First-principles data

- formerly bare ZrN(100) after exchanging 4.8 N per nm² for F at 3 F per N, simulation cell with a 0.84 nm² cross-section parallel to the surface: r2SCAN+rVV10 (remark: a rebuilt layer, which a real surface needn't reach; from a provisional projection; its electronic state is in doubt) ICOHP before modification, averaged over the intact back bonds between N and lifted surface Zr bound to 5 added F -3.57 eV, ⟨ICOHP⟩ of intact Zr–N back bonds after modification (lifted surface Zr carrying 5 added F) -4.12 eV